Simulation summary

Crystal; Symmetry; System; Theory; Remark; Result
trigonal ditantalum nitride; P-3m1; free-standing [2-1-10] NW (diameter 1.15 nm), 24 atoms per unit cell, composition Ta16N8; PBEsol on rescaled r²SCAN geometries; -; density of states at the Fermi level 0.650 states/(eV atom)
orthorhombic zirconium disilicide; Cmcm; free-standing [100] NW (diameter 0.83 nm), 12 atoms per unit cell, composition Zr4Si8; PBEsol on rescaled r²SCAN geometries; partly reconstructed from the ideal cut; density of states at the Fermi level 0.339 states/(eV atom)
tetragonal ditantalum silicide; I4/mcm; free-standing [110] NW (diameter 0.84 nm), 30 atoms per unit cell, composition Ta20Si10; r2SCAN; "partly reconstructed from the ideal cut; magnetic here, unlike the bulk, perhaps spuriously; another spin state competes"; density of states at the Fermi level 0.367 states/(eV atom)
hexagonal vanadium disilicide; P6_222; unsupported (10-10) film with a thickness of 1.13 nm, made, 17 atomic layers, symmetric Si termination, as-cut d12 = 0.64 Å to the subsurface Si layer; RPBE on rescaled r²SCAN geometries; functionals differ widely on its moments; density of states at the Fermi level 0.673 states/(eV atom)
cubic tungsten; Im-3m; unsupported (110) film with a thickness of 1.12 nm, made, 5-atomic-layer slab, ordered H adsorption on the top side at a coverage of 7 × 10¹⁴ atoms/cm²; PBEsol on rescaled r²SCAN geometries; -; density of states at the Fermi level (per atom of the conductor) 0.711 states/(eV atom)
cubic Al2Sc; Fd-3m; free-standing [110] NW (diameter 0.95 nm), 21 atoms per unit cell, composition Al14Sc7; r2SCAN; "magnetic here, unlike the bulk, perhaps spuriously; another spin state competes"; density of states at the Fermi level 0.533 states/(eV atom)
cubic aluminum; Fm-3m; random substitution of aluminum by niobium, concentration of 12.0 per 100 host sites; r²SCAN on PBEsol geometries; -; density of states at the Fermi level 0.42 states/(eV atom)
Al3Hf; I4/mmm; free-standing 0.79 nm diameter [110] nanowire, D022 structure, 16 atoms per repeat, as Al12Hf4; PBEsol on rescaled r²SCAN geometries; run without spin, though it may be magnetic; density of states at the Fermi level 0.430 states/(eV atom)
structurally amorphous Ni2Si; -; melt-quench structure, spins initialised parallel; r²SCAN on PBEsol geometries; "this functional tends to overestimate metals' moments; a learned potential made the glass"; "density of states at the Fermi level 0.48 states/(eV atom); energy above the Pnma crystal 0.140 eV/atom"
orthorhombic Cu3Al; Pmmn; free-standing [010] NW (diameter 0.49 nm), a shorter than b, 8 atoms per repeat, as Al2Cu6; PBEsol on rescaled r²SCAN geometries; run without spin, though it may be magnetic; density of states at the Fermi level 0.510 states/(eV atom)
TiSi2; Fddd; free-standing 0.62 nm thick (010) film, with a the shortest axis and c the longest, 9 atomic layers, both faces Si-terminated and cut 0.72 Å above the next Ti layer, with 4.9 F atoms/nm² adsorbed in an ordered layer on the top face; RPBE on rescaled r²SCAN geometries; -; density of states at the Fermi level (per atom of the conductor) 0.340 states/(eV atom)
Rh; Fm-3m; randomly placed Sb atoms on Rh sites, 12.0 per 100 lattice sites; r²SCAN on PBEsol geometries; -; density of states at the Fermi level 1.2 states/(eV atom)